Calculations on cubic Fr2ThI6 (Fm-3m, cubic) with r2SCAN+rVV10 yield a mean Fr Bader volume of 47.0 Å³, a mean Th Bader volume of 22.5 Å³ and a mean I Bader volume of 52.4 Å³.
Calculations on C6H4Cl3CsN2O3 (P21/m) with r2SCAN+rVV10 yield a Vzz at the Cs nucleus of -3.50 ×10²¹ V/m², a ηQ(Cs) of 0.46, an unsigned quadrupole coupling constant (QCC) of Cs of 0.291 MHz and a position of the highest-frequency peak in the cesium NQR spectrum of 0.061 MHz.